DFT results

DFT (r2SCAN) gives rhombohedral NaLi3MnH6 in R-3m, rhombohedral a formation enthalpy of -0.30 eV/atom. r2SCAN+rVV10 predicts that triclinic C16H18NPS2 in P-1, triclinic has a valence-band separation E_v1 − E_v2 of 0.00 eV. DFT (r2SCAN) predicts that tetragonal Ba2SrBN3 in P4/mmm, tetragonal has an effective hole mass parallel to the ab plane of 4.5 m_e and a hole eff. mass (c direction) of 0.30 m_e. DFT (r2SCAN) gives Sr2CaPt4Zn3 in P-4m2 a density of states at the Fermi level of 0.40 per eV per atom. DFT (r2SCAN) gives BiGeSbO6 in P-31c a n(O 2p) per atom summed over filled states of 5.0 and an occupied O 2p band centre relative to the VBM of -3.19 eV. DFT (r2SCAN) gives tetragonal CaSiP2 in I-42d, tetragonal a formation enthalpy of -0.80 eV/atom. DFT (r2SCAN) gives monoclinic Ca3Rh2Ga4 in C2/m, monoclinic a cell volume per atom of 21.0 Å3/atom. r2SCAN+U gives monoclinic Rb2TlNpCl6 in P21/c, monoclinic a net magnetization of 0.40 Bohr magnetons per atom.